[r2SCAN+rVV10 with HSE06 band edges] cubic antiperovskite Ca3PN(110)/cubic SrTiO3(100) interface, coincidence cell 2: hole barrier from Ca3PN into SrTiO3 = 2.81 eV, electron barrier from SrTiO3 into Ca3PN = 1.10 eV
[r2SCAN+rVV10 with HSE06 band edges] monoclinic BiS2(110)/hexagonal MoS2(0001) interface: hole barrier from BiS2 into MoS2 = 0.343 eV, electron barrier from MoS2 into BiS2 = 0.323 eV
[r2SCAN+rVV10] tetragonal SrO2(001)/pyrochlore Ca2Ta2O7(110) stack: ideal work of separation = 0.832 J m-2, shortest interatomic distance across the interface = 2.10 Å, interface dipole = -0.356 eV
[r²SCAN] Sc8ZrN6 (space group C2/m): formation energy per atom = -1.7 eV per atom
[r2SCAN+rVV10 with HSE06 band edges] R-3m MgB9N(0001) on P63mc AlN(11-20): hole barrier from MgB9N into AlN = 1.94 eV, electron barrier from AlN into MgB9N = -1.35 eV
[r2SCAN+rVV10] fcc Cu(100)/tetragonal Ta4N5(001) stack: ideal work of separation = 2.11 J m-2, shortest interatomic distance across the interface = 2.02 Å, Φ(Cu) − Φ(Ta4N5) = 1.94 eV
[r2SCAN+rVV10 with HSE06 band edges] cubic Rb2S(110)/rhombohedral RbLaS2(10-14) interface: hole barrier from Rb2S into RbLaS2 = 0.463 eV, electron barrier from RbLaS2 into Rb2S = -0.00473 eV
[r2SCAN+rVV10 with HSE06 band edges] PtTe2/MoTe2 van der Waals heterostructure (remark: this method failed a lab check: barrier for holes): hole barrier from MoTe2 into PtTe2 = -0.611 eV